{"compound": "ordered Ge₀.₀₆₂₅Si₀.₉₃₇₅", "space_group": "R3", "system": "neutral Si vacancy (V(Si)) (site 1 of 7), Si-rich case, periodic cell with 32 atoms", "method": "PET-OMAD-S (machine-learned potential)", "formation energy E_f [eV]": 1.47}
{"compound": "GaAlBN₃", "space_group": "Cmc2₁", "system": "neutral Al antisite on the Ga site (Al(Ga)), 24-atom supercell, elemental reference states", "method": "r2SCAN", "formation energy E_f [eV]": -1.99}
{"compound": "Ti₈C₄NO₃", "space_group": "R3̄m", "system": "neutral O vacancy (V(O)), cell size N_atoms = 32", "method": "r2SCAN", "average outward relaxation of the first-neighbor shell around the defect [angstrom]": 0.005, "maximum host-atom displacement [angstrom]": 0.040}
{"compound": "Sr₂TeH₂", "space_group": "I4/mmm", "system": "(100) facet, film thickness 12.3 Å", "method": "r2SCAN", "ionization potential (IP) [eV]": 2.38}